First-principles data

Al5Mo [P321] was studied in SCAN (remark: doubtful: it includes the strain energy of another functional's geometry), where its ΔE_f equals -0.27 eV per atom.
Within LAK, Pt4HfSe7Te3 [P3m1] (remark: doubtful: it includes the strain energy of another functional's geometry) is found to have a ΔE_f of -0.59 eV per atom.
Within RPA@r²SCAN, Ni3YSi2 [P6/mmm] is found to have a ΔE_f of -0.66 eV per atom.
Within DFT-PBEsol, GeSiC2 [Pmm2] is found to have a ΔE_f of 0.62 eV per atom.
Within BEEF-vdW, Cr2Ni2AgAu3 [Fmmm] is found to have a ΔE_f of 0.15 eV per atom.
Sn4Zn2Ba3 [C2/m] was studied in optB88-vdW (remark: doubtful: it includes the strain energy of another functional's geometry), where its ΔE_f equals -0.63 eV per atom.
Within BEEF-vdW, BiInHg2Sr [C2/m] is found to have a ΔE_f of -0.24 eV per atom.
VSi2C3 [Cmc21] (Cmc21 site ordering, fraction of unlike pairs = 33%) was studied in SevenNet-l3i5 (machine-learned potential), where its ΔE_f equals -0.10 eV per atom.
Within PET-OMat-S (machine-learned potential), Pt2Np [Fd-3m] is found to have a ΔE_f of -0.62 eV per atom.
Be2Mg2S3Te [Pmmm] was studied in DFT-r2SCAN, where its ΔE_f equals -0.81 eV per atom.
Within RPA@r²SCAN, L12 TiPt3 [Pm-3m] is found to have a ΔE_f of -0.88 eV per atom.
TiVCN [R3m] was studied in PET-OMAD-S (machine-learned potential), where its ΔE_f equals -1.19 eV per atom.